We ran MACE-MPA-0+D3(BJ) (machine-learned potential) on trigonal CaSnTeO6 (P312, no. 149) and found that its average volume per atom is 14 Å^3/atom.
When orthorhombic Pd6AgGa2 (Fmmm, no. 69) is calculated with DFT-HSE06, the average volume per atom is 15 Å^3/atom.